First-principles data

| formula | symmetry | system | method | remark | formation energy [eV atom⁻¹] |
|---|---|---|---|---|---|
| TiNiPt2AlGa | Pmm2 | ordered, space group Pmm2, 100% unlike pairs | MACE-MPA-0 (machine-learned potential) | - | -0.69 |
| MoPtSe2Te2 | P-3m1 | - | LDA | doubtful: it includes the strain energy of another functional's geometry | -0.22 |